{"compound": "substitutional F at the O site in amorphous InGaZnO4 quenched at 270 K/ps", "system": "site-averaged, Fermi level at the conduction band minimum (n-type limit), ½F2 and ½O2 references", "method": "DD-PBE0", "remark": "a learned potential made the glass; not checked against measurements", "formation energy of the defect in the +1 charge state [eV]": -0.32}
{"compound": "CHCHCHCCHC on the (111) surface of rhodium", "method": "rev-vdW-DF2", "remark": "this method missed its lab check", "reaction energy of formation from gaseous CH4 and gaseous H2 [eV]": 5.88}
{"compound": "cyclo[C(CC)CCC(CH2)CHCH] adsorbed on Ru(10-15)", "method": "RPBE//rev-vdW-DF2", "remark": "the same calculation in rev-vdW-DF2 missed its lab check", "reaction energy of formation from gaseous CH4 and gaseous H2 [eV]": 11.46}
{"compound": "Mo(CH2CHCH2)Cp adsorbed on Mo(110)", "method": "r²SCAN+rVV10//rev-vdW-DF2", "remark": "the same calculation in rev-vdW-DF2 missed its lab check", "formation energy, ΔE_form, using solid Mo, CH4 gas and H2 gas as references [eV]": 6.72}
{"compound": "an interstitial N2 molecule in amorphous In-Ga-Zn oxide (In:Ga:Zn = 1:1:2)", "system": "at a site beside a void where it rests at charge 0 as an N2 molecule, with N bonded to no metal, and N bonded to Zn at 2.31 Å, Fermi level at the conduction band minimum, against N2 gas", "method": "r2SCAN meta-GGA", "remark": "a learned potential made the glass; not checked against measurements; without dispersion; one site in one model", "formation energy of the defect in the 0 charge state [eV]": 0.54}
{"compound": "CH3N adsorbed on Si-terminated tetragonal MoSi2(112)", "method": "RPBE//rev-vdW-DF2", "remark": "the same calculation in rev-vdW-DF2 missed its lab check", "E_form (ref. CH4(g), NH3(g), H2(g)) [eV]": 1.03}
{"compound": "oxygen vacancy near the a-HfO2/a-In3GaZn2O8 interface", "system": "at a depth of 5.5 Å in amorphous HfO2 from interface 2, 3-fold coordinated by Hf, EF = E_VBM of a-In3GaZn2O8, relative to molecular O2", "method": "HISS", "remark": "one site in one model; not converged with the cell's size; a lower structure may be missing; not checked against measurements", "formation energy, charge state +2 [eV]": -2.87}
{"compound": "PH on the Si-terminated (111) surface of NiSi2", "method": "r²SCAN+rVV10//rev-vdW-DF2", "remark": "the same calculation in rev-vdW-DF2 missed its lab check", "reaction energy of formation from gaseous PH3 and gaseous H2 [eV]": -0.63}
{"compound": "CH3N(C)CHCNC on the (0001) surface of cobalt", "method": "optB88-vdW//rev-vdW-DF2", "remark": "the same calculation in rev-vdW-DF2 missed its lab check", "E_form (ref. CH4(g), NH3(g), H2(g)) [eV]": 7.04}
{"compound": "CHCHCHCHCCHO on the (211) surface of iridium", "method": "RPBE//rev-vdW-DF2", "remark": "the same calculation in rev-vdW-DF2 missed its lab check", "E_form (ref. CH4(g), H2O(g), H2(g)) [eV]": 7.16}